Calculated properties

[HSE06 ΔSCF on r2SCAN+rVV10 geometries] clean amorphous InGaZnO4 surface, surface Zn atom (bonded to 4 O; 1.8 Å below the adsorbate-free surface's top heavy atom) beside reacted GaEt3 (split into C4H10Ga (on O) and C2H5 (on Ga)), at a coverage of 0.86/nm² (remark: its lab check passed, but had no case like this; one small patch, and a learned potential made the glass; other products may be lower): Zn 2p3/2 CLS relative to the substrate component = 0.33 eV